Simulation summary

Q: What does BEEF-vdW on rescaled rev-vdW-DF2 geometries give for atomic P on the Mo(110) surface (1.8 P atoms/nm², most stable site) (remark: the same calculation in rev-vdW-DF2 missed its lab check on pure metals)?
A: The phosphorus adsorption energy ΔE$_{ads}$ referenced to PH$_3$(g) − 3/2 H$_2$(g) (negative values are exothermic) is -2.34 eV.

Task: estimate the HSE06-D3(BJ)//r2SCAN+rVV10 with a ωB97M-V cluster correction result for the reaction O-WF5* + AlMe3 → O-WMeF4* + AlMe2F (ligand swap with a co-reactant; following O-H* + WF6 → O-WF5* + HF; the grafted W is bonded to one O of the surface) on low-cristobalite SiO$_2$(101) with 4.9 single silanol groups per square nanometre (1.63 nm² cell) (remark: not checked against measurements).
Answer: energy of adsorption before reaction, with negative values for bound states -1.09 eV, reaction energy from separated reactants to separated products -0.47 eV, reaction energy from separated reactants to adsorbed products, before desorption -0.71 eV and desorption energy of the gaseous product 0.23 eV

Task: estimate the r2SCAN+rVV10 result for the reaction N-SiH2Me* + NH3 → N-SiHMe(NH2)* + H2 (co-reactant's ligand exchange; following N-H* + SiH3Me → N-SiH2Me* + H2; the grafted Si is bonded to one NH of the surface) on β-Si$_3$N$_4$(0001) slab with 6.0 NH$_2$ and 6.0 NH surface sites per nm² (1.50 nm² cell) (remark: not checked against measurements).
Answer: energy change on reactant adsorption (adsorbed minus separated) -0.32 eV, reaction energy from separated reactants to separated products -0.47 eV, overall reaction energy at the most favourable site found (isolated reactants → isolated products) -0.55 eV, reaction energy from isolated reactants to adsorbed products (before desorption) -0.53 eV and desorption energy of the gas-phase product 0.06 eV

Task: estimate the transition-state theory on r2SCAN+rVV10 result for the reaction Si-O + CH3OH → Si-OCH3 + H-O of one molecule with one Si-O bond in borophosphosilicate glass with three B and two P to 14 Si (modelled as Si28B6P4O75) (at one 1.61 Å bond picked as typical, with the attacked Si bonded to 4 O, and the leaving O to 2 Si at an angle of 137° to the bond) (remark: not checked against measurements; the glass is a bond-switching model; the highest of 2 saddles; no tunnelling or back reaction).
Answer: log10(A/s⁻¹) at 25 °C (ZPE term included in A) 14.2, decadic logarithm of the rate coefficient in s⁻¹ for a molecule in the site neighbouring the bond at 400 °C 1.5, log₁₀ of the pseudo-first-order rate constant per bond in s⁻¹, in equilibrium with gas at 1 bar and 400 °C -9.5, log10(A/s⁻¹) at 400 °C (ZPE term included in A) 13.4, decadic logarithm of the rate coefficient in s⁻¹ for a molecule in the site neighbouring the bond at 900 °C 6.3 and log₁₀ of the pseudo-first-order rate constant per bond in s⁻¹, in equilibrium with gas at 1 bar and 900 °C -3.8

Q: What does LC-ωPBE-D3(BJ)/SMD//B3LYP-D4 give for the aqueous cleavage of the Si-Ge bond of SiH(GeH3)2-GeH3 (a cluster model of SiGe) by NH2O⁻ (3 further explicit waters, etchant at 1 mol/L, associative path) (remark: this method missed its lab check)?
A: The reactant-complex free energy at 25 °C, referenced to the free reactants is 27.2 kJ/mol, the relative Gibbs energy of intermediate 1 (adduct, 25 °C, separated reactants = 0) is 16.5 kJ/mol, the Gibbs free energy change at 25 °C from the separated reactants to the second intermediate, with the bond broken and a new group bonded to the central atom is 39.8 kJ/mol, the ΔG(separated reactants → H-transfer TS3) at 25 °C is 77.9 kJ/mol and the relative free energy of the product complex (PC) at 25 °C, with the sum of the isolated reactants set to zero is -24.5 kJ/mol.

Q: What does r2SCAN meta-GGA give for an O vacancy with one H 3.7 Å away (charge 0; as H on metal; the missing O was bonded to 2 In and 1 Ga; the metals nearest to the vacant site are In at 2.0 Å, Zn at 2.2 Å, Zn at 2.6 Å, Zn at 2.7 Å and Ga at 2.9 Å) in amorphous InGaZnO$_4$ generated with a cooling rate of 270 K/ps (remark: not checked against measurements; a learned potential made the glass; it may ionize in a larger cell)?
A: The second-moment width √M$_2$ of the full In, Ga and H ESR hyperfine envelope is 613.4 mT, the residual In, Ga and H hyperfine-induced ESR width without the dominant nucleus (SD of the full spectrum about its centre) is 15.2 mT and the spin delocalization (participation ratio, fraction of the ~170-atom cell) is 0.031.

Q: What does HSE06 ΔSCF on r2SCAN+rVV10 geometries give for a surface Al atom (bonded to 3 N; 1.9 Å below the adsorbate-free surface's top heavy atom) beside intact adsorbed ZnEt2 on AlN(0001) with 3/4 ML of F (1 ML = one per top-layer Al atom) (coverage 1.00 per nm²) (remark: its lab check passed, but had no case like this; the slab has an unscreened polarization field; the slab's own field lowers the top's lines by roughly 0.55 eV against the substrate's; at best metastable, as a reacted form is lower; a bond of the surface opens)?
A: The Al 2p3/2 CLS relative to the substrate component is 0.75 eV.

Task: estimate the HSE06 on r2SCAN+rVV10 geometries result for magnesium and silicon co-doped Al$_{0.67}$Sc$_{0.33}$N, rocksalt phase, at 4.17% and 4.17% of the cation sites, respectively (stress-free, one quasi-random Al28Sc16Si2Mg2N48 cell) (remark: this method missed its lab check).
Answer: calculated band-gap energy (counting any defect levels) 2.5 eV

Q: What does ωB97M-V/SMD//B3LYP-D4 give for transition state 1 in the aqueous-phase Sc–O scission of the Sc$_2$O$_3$ model cluster Sc(OH)$_2$(H$_2$O)-OSc(OH)$_2$(H$_2$O) by HF (3 further explicit waters, etchant at 1 mol/L, a path on which the metal first binds the new group; at this point: Sc-F forms)?
A: The Wiberg index of the developing Sc···F bond is 0.11.

Task: estimate the DFT (PBEsol) result for Ni substituting for Ru at the RuAl(110)/Ti-terminated TiN(111) coincidence interface (one solute atom per 1.64 nm², matched at 13:21 surface cells, rotated by 11.3°, TiN strained by 1.7% and -1.2%) (remark: not checked against measurements; an idealized interface, with no sites tried inside the TiN).
Answer: energy change on moving the solute from a substitutional site in bulk RuAl to the most stable segregation site -0.04 eV

Q: What does r2SCAN meta-GGA give for an O atom (bonded to 3 In; 3.46 Å from the defect) at an O vacancy (charge 0; the missing O was bonded to 3 In and 1 Zn; nearest metals In at 1.8 Å, In at 2.0 Å, Zn at 2.5 Å, In at 2.7 Å and In at 3.5 Å) in amorphous indium zinc oxide with an atomic In:Zn ratio of 1:3 (remark: such values missed their lab check; a learned potential made the glass; it may ionize in a larger cell)?
A: The ¹⁷O quadrupolar coupling constant C_Q is 4.65 MHz and the electric-field-gradient (EFG) asymmetry η is 0.21.

Q: What does DFT (PBEsol) give for Pd diffusion along the Σ5 (210)[001] symmetric tilt grain boundary in fcc Ir (remark: the same calculation in r2SCAN missed its lab check)?
A: The ΔE for moving the solute from its most stable bulk Ir site to the segregation site (negative = downhill) is -0.52 eV.

Q: What does B3LYP-D4/C-PCM give for Si-O bond breaking in silicon oxynitride (modeled by the cluster Si(NH$_2$)(OH)$_2$-OSiH$_3$) by H2O with assistance from H$_3$PO$_4$ in aqueous solution (3 further explicit waters, etchant at 1 mol/L, associative path) (remark: this method missed its lab check; probably overstates the barrier, as another protonated group would leave first; rough, as its top isn't a saddle)?
A: The G(top) − G(bottom) at 25 °C for the two points that set the ωB97M-V barrier is 43.5 kJ/mol.

Task: estimate the r2SCAN+rVV10 result for a C atom (in C4H12N2Ti; bonded to 3 H and N; one of 4 alike) of the adsorbed product of the step O-H* + O-Ti(NMe2)3* → (O)2Ti(NMe2)2* + HNMe2 (earlier: Ti(NMe2)4 binds at O-H and loses NMe2 as HNMe2) on hexagonal La$_2$O$_3$(0001) hydroxylated to 10.0 OH groups/nm² (coverage 0.83 per nm²) (remark: one of several forms of this termination; the surface is metastable, as it has a lower form; the product may have lower forms).
Answer: smallest bonded C–H distance 1.09 Å, length of the longest carbon–hydrogen bond 1.10 Å, length of the C–N bond 1.44 Å and vertical distance above the highest heavy atom of the adsorbate-free surface 2.8 Å

Task: estimate the ωB97M-V/SMD//B3LYP-D4 result for the aqueous cleavage of the Si-O bond of Si(OH)2-O in the ring Si(OH)2O(SiH2O) (a cluster model of strained SiO2) by HF with HCl (3 further explicit waters, etchant at 1 mol/L, its parts already together, associative path) (remark: this method missed its lab check).
Answer: gas-phase electronic contribution to the activation free energy at 25 °C -64.0 kJ/mol, continuum solvation contribution to the Gibbs energy of activation at 25 °C 28.9 kJ/mol, zero-point energy contribution to the Gibbs free energy of activation at 25 °C 9.5 kJ/mol, ΔH‡_thermal (25 °C, excl. ZPE) -0.1 kJ/mol and contribution of the entropy of activation to ΔG‡ at 25 °C (−TΔS‡) 53.0 kJ/mol

Q: What does r2SCAN+rVV10 give for the reaction O-H* + O-ZnEt* → (O)2Zn* + C2H6 (later ligand exchange; following O-H* + ZnEt2 → O-ZnEt* + C2H6; the grafted Zn is bonded to one O and two OH of the surface) on hydroxylated β-Ga$_2$O$_3$(010) with a terminal-OH coverage of 5.8 per nm² and a bridging-OH coverage of 5.8 per nm² (1.37 nm² cell)?
A: The formed Zn-O bond length in the final state (FS) is 1.98 Å.

Task: estimate the PBEsol with a finer k-mesh on r2SCAN+rVV10 geometries result for a shorted metal-ferroelectric-metal structure of Pca2_1 ZrO$_2$(111) with Ru(0001) as top and bottom electrodes (6 cation planes thick, hcp Ru strained to fit the film, abrupt single-domain model, polarization counted from cubic fluorite, polarized from bottom to top, with one O vacancy just above cation plane 1 from the bottom (by its place in the cubic fluorite), on a site that is fourfold in the bulk, one per 46 Å², neutral cell) (remark: not checked against measurements; includes a local reversal of the film's polarization).
Answer: VFE (uncorrected, relative to O$_2$ at 0 K) 4.49 eV

Task: estimate the harmonic transition-state theory on optB88-vdW//rev-vdW-DF2 result for the reaction Ru(EtCp)(dmpd)* → Ru(EtCp)* + dmpd* on Ru(10-15) precovered with 1.2 dmpd per nm² (1.69 nm² cell, dmpd: 2,4-dimethylpentadienyl) (remark: the same calculation in rev-vdW-DF2 missed its lab check on clean surfaces' barriers; may be too fast, as any rise to the separated fragments isn't counted).
Answer: decadic logarithm of the forward rate coefficient in s⁻¹ at 200 °C 11.6, decadic logarithm of the forward rate coefficient in s⁻¹ at 300 °C 11.8, decadic logarithm of the forward rate coefficient in s⁻¹ at 400 °C 12.0 and log10(reaction probability per collision from the gas) at 300 °C, site blocking by the layer ignored 0.0

Task: estimate the PBEsol on HSE06 geometries result for the $\mathrm{La_{Hf}}$-$\mathrm{Nb_{Hf}}$ complex in monoclinic HfO$_2$ in P2$_1$/c (charge -1, spin 1/2, about C1 symmetry, nucleus: Hf with 7 O at 2.05 to 2.23 Å, 3.38 Å from the atom with the most spin) (remark: hardly checked against measurements for such a metal; the isotropic part lacks core polarization).
Answer: A$_{iso}$(¹⁷⁷Hf) 21.6 MHz and ¹⁷⁷Hf dipolar HFC A$_{dip}$ (A∥ = A$_{iso}$ + 2A_dip) 0.45 MHz

Q: What does HISS give for an O vacancy holding one H in amorphous In-W oxide (In:W = 14:1) (remark: a learned potential made the glass; not checked against measurements; only 6 of 12 sites gave a value)?
A: The std. dev. of ΔE$_r$ per H over sites, vacancy filled from H$_2$ gas, charge +2 when empty and +1 when filled, Fermi level at the conduction band minimum is 0.24 eV.

Q: What does RPBE//rev-vdW-DF2 give for CH$_3$C(O)$_2$CHC(O)O* + O* -> CH$_3$C(O)$_2$CC(O)O* + OH* on Rh (100)?
A: The E$_a$ relative to separately adsorbed reactants is 1.68 eV.

Q: What does LAK on r2SCAN geometries give for an O atom (bonded to 2 Ga and 1 Zn; 3.39 Å from the defect) at an O vacancy holding two H (charge +2; as one H on metal and a hydroxyl; the missing O was bonded to 2 Ga and 1 Zn; nearest metals Ga at 1.8 Å, Ga at 1.9 Å, Zn at 3.2 Å, Ga at 3.4 Å and Ga at 3.5 Å) in amorphous gallium zinc oxide with an atomic Ga:Zn ratio of 2:1 (remark: such values missed their lab check; a learned potential made the glass)?
A: The ¹⁷O quadrupolar coupling constant C_Q is 5.16 MHz.

Task: estimate the harmonic transition-state theory on r2SCAN+rVV10//rev-vdW-DF2 result for the reaction H2* + Cl* → HCl* + H* on Si-terminated NiSi2(111) precovered with 9.5 Cl per nm² (1.15 nm² cell) (remark: the same calculation in rev-vdW-DF2 missed its lab check on clean surfaces' barriers; the surface itself rearranges; the barrier may be too high, as the path starts above the reactants' lowest state; the layer rearranges into a higher form than its reference, and a lower one may exist; DFT didn't follow the whole path).
Answer: log₁₀(k$_1$/s⁻¹), forward step, per site with θ = 1 for each adsorbed reactant, T = 200 °C -9.6, log₁₀(k$_1$/s⁻¹), forward step, per site with θ = 1 for each adsorbed reactant, T = 300 °C -6.2, log₁₀(k$_1$/s⁻¹), forward step, per site with θ = 1 for each adsorbed reactant, T = 400 °C -3.8 and log10 of the site-normalized backward rate constant in s⁻¹ at unit coverages, 300 °C -6.4

Q: What does r2SCAN+rVV10 on rev-vdW-DF2 geometries give for an ordered monolayer of the thiol C12H10S (R-SH → RS* + ½ H2, R = biphenyl-4-yl) on clean RuAl(110) surface (3.99 molecules per nm², 2 per cell) (remark: not checked against measurements; r2SCAN+rVV10's magnetism here may be an artefact)?
A: The energy change per molecule on reaction of the gas with the uncoated surface (negative if energy is released) is -2.90 eV and the work function of the bare surface is 4.81 eV.

Task: estimate the r2SCAN meta-GGA result for TiAl in P4/mmm (L10 structure, in compression along [110], other stresses relaxed) (remark: past the first instability in r2SCAN).
Answer: σ$_{true}$ (compression positive) at compressive strain ε = 14% 36.4 GPa, σ$_{true}$ (compression positive) at compressive strain ε = 16% 45.2 GPa, σ$_{true}$ (compression positive) at compressive strain ε = 18% 56.5 GPa, σ$_{true}$ (compression positive) at compressive strain ε = 20% 68.0 GPa, σ$_{true}$ (compression positive) at compressive strain ε = 22% 82.1 GPa and σ$_{true}$ (compression positive) at compressive strain ε = 24% 97.9 GPa

Task: estimate the RPBE//rev-vdW-DF2 result for the surface reaction CH$_2$CCH_ads → CHCCH_ads + H_ads on HfN(100), Hf/N termination.
Answer: reaction barrier measured from the adsorbed reactant 1.37 eV

Task: estimate the ωB97M-V/C-PCM//B3LYP-D4 result for Sn(OH)–OSnOH + H2O (aqueous Sn–O cleavage, SnO cluster model) (3 further explicit waters, in pure water, hydrolysis) (remark: this method missed its lab check; includes the metal's uptake of water; the metal may hold too few waters; forms with a further bridge, which can be much lower, were left out).
Answer: reactant-complex free energy at 25 °C, referenced to the free reactants -91.1 kJ/mol and relative free energy of the product complex (PC) at 25 °C, with the sum of the isolated reactants set to zero -76.2 kJ/mol

Q: What does DFT (PBEsol) give for an adsorbed Pt monomer on Si(100)-(2×1) with one Cl at each end of every surface dimer (remark: the same calculation in r2SCAN+rVV10 missed its lab check on metal adatoms; the adatom is metastable, as it's lower once it enters or rearranges the surface)?
A: The adatom binding energy relative to the free atom (negative = bound) is -5.523 eV.

Task: estimate the HSE06-D3//r2SCAN+rVV10 result for MeOH adsorbed on GaN(10-10), with one OH on each top Ga and one H on each top N (coverage 1.01 per nm², intact) (remark: not checked against measurements).
Answer: energy of adsorption, negative when adsorption is favorable -0.72 eV

Q: What does r2SCAN-D4//ωB97X-D3(BJ) give for the gas-phase reaction of Ir(hfac)(CO)2 with HI giving IrI(CO)2 and hexafluoroacetylacetone (enol form) (Hhfac: hexafluoroacetylacetone (enol), hfac: hexafluoroacetylacetonate) (remark: the same calculation in ωB97M-V missed its lab check on activation energies; a far lower saddle may exist)?
A: The H(TS) − ΣH(isolated starting reactants) at 298 K for step 1 of 2 on the singlet path is 9.0 kJ/mol.

Q: What does LAK with a full core hole on r2SCAN geometries give for an O atom (of a hydroxyl; neighbours In at 2.17 Å (which has 5 O), In at 2.33 Å (6 O), In at 2.34 Å (5 O); H at 0.970 Å; 0.97 Å from the defect) at interstitial H (charge +1; as a hydroxyl; nearest metals In at 2.5 Å, In at 2.5 Å, In at 2.6 Å, In at 2.7 Å and In at 3.5 Å) in amorphous In-Zn oxide (In:Zn = 1:2) (1 eV broadening, energy scale calibrated to ZnO's measured peak) (remark: such values missed their lab check; a learned potential made the glass; includes a lasting rearrangement of the glass)?
A: The rising-edge energy at 0.25 Mb in the O K-edge absorption spectrum is 533.27 eV, the O K-edge XAS centroid (528–548 eV) is 539.08 eV, the O K-edge XAS peak position (1st of 2 peaks) is 535.6 eV and the photon energy of O K-edge absorption peak 2 of 2 is 540.5 eV.

Q: What does HSE06 ΔSCF on r2SCAN+rVV10 geometries give for a C atom (in C2H6Ga; bonded to 3 H and Ga; one of 2 alike) of the adsorbed product of the step O-H* + GaMe3 → O-GaMe2* + CH4 on hydroxylated monoclinic ZrO2(-111), with 2.3 terminal OH, 2.3 bridging OH and 2.3 H2O per nm² (coverage 0.75 per nm²) (remark: its lab check passed, but had no case like this; the product may have lower forms)?
A: The C 1s core ionization energy (relative to the vacuum level of the surface with no adsorbate, calibrated using one experimental peak) is 288.29 eV.